Simulation summary

PbSnSSe [R3m], (11-20) surface, 8.4 Å film by r²SCAN+rVV10 (remark: doubtful: the cells may differ in a second way, such as a distortion that only some of them made, so their differences needn't come from the stated change) => electron affinity 3.42 eV
Cu2InSeS2 [Cc] by HSE06 => density of electronic states g(E) within roughly 0.4 eV on either side of the Fermi level 0.384 states/eV per atom